We ran DFT-PBEsol on Bi substituting for Si (BiSi) in WSiC<sub>2</sub> (P6<sub>3</sub>mc) (1 in 8) (remark: doubtful: it includes the strain energy of another functional's geometry) and found that its substitution energy E<sub>sub</sub> is 3.7 eV.
We ran PET-OMat-S+D3(BJ) (machine-learned potential) on Sn substituting for Sb (SnSb) (site 2 of 3) in a sheet of BiSb<sub>3</sub>S<sub>3</sub>Te<sub>3</sub> (1 in 6) and found that its substitution energy E<sub>sub</sub> is -0.2 eV.
We ran SevenNet-0 (machine-learned potential) on O substituting for N (ON) (next to 3 Hf and 3 Zr) in ordered Hf<sub>0.25</sub>Zr<sub>0.75</sub>N (P-6m2) (1 in 16) and found that its substitution energy E<sub>sub</sub> is -1.5 eV.
We ran SevenNet-l3i5 (machine-learned potential) on Ga substituting for Ge (GaGe) in ordered Ge<sub>0.5</sub>SiSn<sub>0.5</sub>C (I-4m2) (1 in 5) (remark: doubtful: it relaxed to a cell whose proportions differ from the given one's by over 8%) and found that its substitution energy E<sub>sub</sub> is 0.2 eV.
We ran DFT-PBEsol on F substituting for O (site 3 of 3) in Mg4ZnO5 (R-3m) (1 in 20) and found that its substitution energy E<sub>sub</sub> is 1.4 eV.
When Pb substituting for Ga (PbGa) in ordered Ga<sub>0.5</sub>Al<sub>0.5</sub>N (R3m) (1 in 7) is calculated with DFT-PBE, the substitution energy E<sub>sub</sub> is 4.4 eV.
We ran DFT-PBE on Sn substituting for In (next to 1 As and 3 P) in In2AlPAs2 (P3m1) (1 in 8) and found that its substitution energy E<sub>sub</sub> is 1.0 eV.
When In substituting for Sn (InSn) in SnGe<sub>4</sub>C (P3m1) (1 in 4) is calculated with DFT (LDA), the substitution energy E<sub>sub</sub> is 0.0 eV.
We ran DFT-PBEsol on In substituting for Zn in ZnTiO3 (P-1) (1 in 6) and found that its substitution energy E<sub>sub</sub> is 1.0 eV.
We ran DFT-PBEsol on Ge substituting for P (GeP) in ordered AlP<sub>0.25</sub>Sb<sub>0.75</sub> (Pmm2) (under +2% of biaxial strain in the (001) plane, 1 in 4) and found that its substitution energy E<sub>sub</sub> is 1.3 eV.
We ran r²SCAN+SOC on Al substituting for Si (AlSi) in ZrSiC<sub>2</sub> (R3m) (1 in 7) (remark: doubtful: it includes the strain energy of another functional's geometry) and found that its substitution energy E<sub>sub</sub> is 0.7 eV.
When Br substituting for Te (BrTe) (site 3 of 4) in trigonal GST-147 (1 in 21) is calculated with rev-vdW-DF2, the substitution energy E<sub>sub</sub> is -0.3 eV.
We ran PET-OMat-S (machine-learned potential) on Co substituting for Ni (CoNi) in NiCuAl<sub>3</sub> (P3m1) (1 in 6) and found that its substitution energy E<sub>sub</sub> is 0.1 eV.
When N substituting for O (NO) in titanium dioxide-II (Pbcn) (1 in 16) is calculated with DFT (r2SCAN), the substitution energy E<sub>sub</sub> is 5.0 eV.
We ran DFT-PBEsol on Ni substituting for Co (14-fold site) in Ru2Co3Si5 (P4/mmm) (1 in 12) and found that its substitution energy E<sub>sub</sub> is 0.3 eV.
We ran DFT-PBEsol on In substituting for Si (InSi) (site 3 of 9) in ordered Ge<sub>0.1</sub>Si<sub>0.9</sub> (Cm) (1 in 27) (remark: doubtful) and found that its substitution energy E<sub>sub</sub> is 1.1 eV.
We ran DFT (r2SCAN) on Ga substituting for Ge in GeSi3 (Pmc21) (1 in 8) and found that its substitution energy E<sub>sub</sub> is 0.5 eV.
We ran DFT-PBE on Fe substituting for Ni in CaNiZnP2 (I-4m2) (1 in 5) (remark: doubtful: it includes the strain energy of another functional's geometry) and found that its substitution energy E<sub>sub</sub> is 0.3 eV.
We ran RPBE on Sb substituting for Ge (SbGe) (site 1 of 2) in ordered Ge<sub>1.5</sub>Si<sub>1.5</sub>N<sub>4</sub> (C2) (1 in 6) (remark: doubtful: it includes the strain energy of another functional's geometry) and found that its substitution energy E<sub>sub</sub> is 3.4 eV.
We ran DFT (LDA) on In substituting for Sn (next to 6 S) in TiSn3S7Se (Cm) (1 in 6) (remark: doubtful: it includes the strain energy of another functional's geometry) and found that its substitution energy E<sub>sub</sub> is 0.5 eV.
We ran DFT-PBEsol on Fe substituting for Si (FeSi) (site 1 of 2) in hafnium silicate (P2<sub>1</sub>) (1 in 4) (remark: doubtful) and found that its substitution energy E<sub>sub</sub> is 6.1 eV.
When N substituting for C (NC) (site 3 of 5) in ordered Sn<sub>0.2</sub>Si<sub>0.8</sub>C (P3m1) (1 in 15) is calculated with MACE-MPA-0 (machine-learned potential), the substitution energy E<sub>sub</sub> is -0.8 eV.
We ran DFT-PBEsol on Hg substituting for Ga (HgGa) in ordered Ga<sub>0.5</sub>Al<sub>1.5</sub>O<sub>3</sub> (R3) (1 in 4) and found that its substitution energy E<sub>sub</sub> is 6.5 eV.
We ran SevenNet-l3i5 (machine-learned potential) on Al substituting for Se (AlSe) in K<sub>2</sub>CdSe<sub>2</sub>O<sub>6</sub> (R-3m) (1 in 8) and found that its substitution energy E<sub>sub</sub> is -2.5 eV.